We ran PBEsol on CoGa2 [P4/mmm] and found that its average volume per atom is 14.5 Å^3/atom.
We ran PET-OMAD-S (machine-learned potential) on indium orthoarsenate [#63] and found that its average volume per atom is 13.3 Å^3/atom.